Calculated properties

Calculations on neutral antisite phosphorus on the cadmium sublattice (P(Cd)) in Cd2AsP3 (space group C2) (supercell size: 24 atoms, reference: pure elements) with DFT-PBEsol yield an E_f of 2.11 eV.